First-principles data

WRh (P4/mmm, #123)
functional: r²SCAN
density: 16.20 g/cm³
mean distance to the nearest neighbour: 2.741 Å
lattice constant a: 2.741 Å
lattice constant c: 3.910 Å
mean distance from the Rh site to its 12 nearest neighbours: 2.749 Å

TiZr2S3Se3 (P3m1, #156)
functional: vdW-DF3-opt2
volume: 22.6 Å³ per atom

IrPt2Sn (P4/mmm, #123)
functional: MVS
density of states within about 0.2 eV of the Fermi level: 0.540 states/eV per atom
mean Fermi velocity: 3.132 10⁵ m/s

Mg2Ag2Ga2SeS5 (P1)
functional: HSE06
volume: 22.7 Å³ per atom

Sr2Ru4Ge2AsP (Amm2, #38), (100) biaxial strain, ε = +1%
functional: rev-vdW-DF2
density of states within about 0.2 eV of the Fermi level: 0.453 states/eV per atom

TiW3Si8 (Pmmm, #47)
functional: r²SCAN
density: 8.428 g/cm³
mean distance to the nearest neighbour: 2.613 Å
lattice constant a: 3.206 Å
lattice constant b: 6.422 Å
lattice constant c: 7.885 Å
mean distance from the Ti site to its 10 nearest neighbours: 2.623 Å

ScYPtGa (Amm2)
functional: PET-OMAD-S (machine-learned potential)
bulk modulus: 81 GPa

ordered Zr0.5Ti0.5Al3 (P4/mmm, #123)
functional: GGA-PBEsol
elastic constant C44: 81.56 GPa
Poisson's ratio (Hill average): 0.230
longitudinal speed of sound in a polycrystal: 7.322 km/s
transverse speed of sound in a polycrystal: 4.338 km/s
elastic Debye temperature: 566.0 K

CdPtF6 (R-3, #148)
functional: r²SCAN
formation energy: -1.92 eV per atom

CdMg2Se3 (Immm)
functional: SG4
remark: doubtful
mean electronic relative permittivity: 8.280
long-wavelength refractive index (mean over directions): 2.877

NaInSTe (Cc, #9)
functional: HSE06
calculated smallest direct gap: 2.396 eV

BaSnZnSb2 (Cmc21, #36)
functional: GGA-PBEsol
density of states within about 0.2 eV of the Fermi level: 0.152 states/eV per atom

ordered Ga0.6Al0.4P (Imm2, #44)
functional: HSE06
calculated smallest direct gap: 2.352 eV

ordered Sr0.25Ca0.75O (Pm-3m, #221)
functional: r²SCAN
static dielectric constant: 18.2

KO2Cl (Cmcm, #63)
functional: r²SCAN
static dielectric constant: 6.5

NiB (I41/amd, #141)
functional: GGA-PBEsol
bulk modulus: 281 GPa